Computed values

PBEsol on HSE06 geometries predicts that a Nb dopant on a Hf site complexed with a Si dopant on a Hf site in baddeleyite-type HfO2 (charge -2, spin 1/2, about C1 symmetry, nucleus: O with 1 Si at 1.68 Å and 2 Hf at 2.11 to 2.19 Å, 4.43 Å from the atom with the most spin) (remark: may be spin-contaminated) has an isotropic part of the ¹⁷O hyperfine tensor of 57.8 MHz, an electron–nuclear dipolar coupling constant T for ¹⁷O (A∥ = A_iso + 2T) of 7.72 MHz, a quadrupolar coupling constant χ of oxygen-17 of -3.06 MHz and a net spin within the atom's Voronoi cell of -0.049 electrons.